mBEEF gives a substitutional In impurity at the Mg site in Rb₂MgMnF₆ (space group Fm3̄m, no. 225) (substituted fraction x = 1/4) a calculated maximum bandgap in the neighbourhood of the Fermi energy of 1.367 eV and a calculated gap between the highest occupied and lowest unoccupied levels of 0.776 eV.

SCAN predicts that a substitutional Se impurity at the I site (site 2 of 2) in a sheet of Bi₂STeI₂ (substituted fraction x = 1/12) has a calculated maximum bandgap in the neighbourhood of the Fermi energy of 1.668 eV and a calculated gap between the highest occupied and lowest unoccupied levels of 0.000 eV.

DD-RSH-CAM predicts that a substitutional N impurity at the P site (site 1 of 2) in Ga₃Al₂P₂As₃ (space group Cm, no. 8) (substituted fraction x = 1/6) has a calculated maximum bandgap in the neighbourhood of the Fermi energy of 1.748 eV and a calculated gap between the highest occupied and lowest unoccupied levels of 1.748 eV.

PBE0 gives Ca substituting for Sr (14-fold site) in Sr5Bi2O2 (space group P4/mmm) (1 in 20) a calculated maximum bandgap in the neighbourhood of the Fermi energy of 1.919 eV and a calculated gap between the highest occupied and lowest unoccupied levels of 1.919 eV.

r2SCAN gives MgCdZn₄O₆ (space group Pm, no. 6) a calculated maximum bandgap in the neighbourhood of the Fermi energy of 1.096 eV and a calculated gap between the highest occupied and lowest unoccupied levels of 1.096 eV.

HSE06 predicts that BiAsSe₃ (space group R3m, no. 160) has a calculated maximum bandgap in the neighbourhood of the Fermi energy of 0.758 eV and a calculated gap between the highest occupied and lowest unoccupied levels of 0.758 eV.

HSE06 gives ScInN₂ (space group P3m1, no. 156) a calculated maximum bandgap in the neighbourhood of the Fermi energy of 2.195 eV and a calculated gap between the highest occupied and lowest unoccupied levels of 2.195 eV.

r2SCAN+D3(BJ)+SOC gives I substituting for Br (15-fold site) in Sr7H12Br2 (space group P-6) (1 in 6) a calculated maximum bandgap in the neighbourhood of the Fermi energy of 4.187 eV and a calculated gap between the highest occupied and lowest unoccupied levels of 4.187 eV.

r2SCAN+rVV10 gives MgCd₄Se₅ (space group I4̄, no. 82) a calculated maximum bandgap in the neighbourhood of the Fermi energy of 1.454 eV and a calculated gap between the highest occupied and lowest unoccupied levels of 1.454 eV.

HSE06+D3(BJ) gives a substitutional Ge impurity at the N site (next to 1 C) in CuC₂N₃ (space group Cmcm, no. 63) (substituted fraction x = 1/24) a calculated maximum bandgap in the neighbourhood of the Fermi energy of 1.354 eV, a calculated gap between the highest occupied and lowest unoccupied levels of 1.354 eV, a net μ_spin per cell of 1 Bohr magnetons and a largest atomic spin magnetic moment of 0.089 Bohr magnetons.

r2SCAN gives Y substituting for Sc in ScSH (space group P-6m2) (1 in 8) a calculated maximum bandgap in the neighbourhood of the Fermi energy of 1.368 eV and a calculated gap between the highest occupied and lowest unoccupied levels of 1.368 eV.

HSE06 predicts that neutral F in an interstitial position in CdHgZnS₃ (space group P3m1, no. 156) (periodic cell with 24 atoms) has a calculated maximum bandgap in the neighbourhood of the Fermi energy of 1.648 eV and a calculated gap between the highest occupied and lowest unoccupied levels of 0.000 eV.

DD-PBE0 gives a neutral Ag-on-Rh antisite defect in AgRhF₄ (space group P2₁/c, no. 14) (periodic cell with 24 atoms) (remark: doubtful: the moment doesn't fit the electron count, so bands are partly filled on this k-mesh) a calculated maximum bandgap in the neighbourhood of the Fermi energy of 1.367 eV, a calculated gap between the highest occupied and lowest unoccupied levels of 0.000 eV, a net μ_spin per cell of 1.499 Bohr magnetons and a largest atomic spin magnetic moment of 0.532 Bohr magnetons.

r2SCAN gives Pb substituting for Ga (next to 3 As and 1 P) in InGa3PAs3 (space group Pmm2) (1 in 12) a calculated maximum bandgap in the neighbourhood of the Fermi energy of 0.459 eV and a calculated gap between the highest occupied and lowest unoccupied levels of 0.000 eV.

When undoped KLaGeS4 (monoclinic, P21) is measured, the band gap is 3.4 eV. PBEsol predicts that a neutral Ge-on-S antisite (site 3 of 4) in KLaGeS4 (space group P21) (28-atom cell) has a calculated maximum bandgap in the neighbourhood of the Fermi energy of 0.867 eV and a calculated gap between the highest occupied and lowest unoccupied levels of 0.178 eV.

HSE06 predicts that a sheet of CaS2O6 has a calculated maximum bandgap in the neighbourhood of the Fermi energy of 7.411 eV and a calculated gap between the highest occupied and lowest unoccupied levels of 7.411 eV.